[PET-OMat-S (machine-learned potential)] Y2Sc4P2As3Sb (Cm): bulk modulus B_0 = 78 GPa
[DFT (PBEsol)] trigonal O6 Pb1 Ru2 (No. 162): bulk modulus B_0 = 96 GPa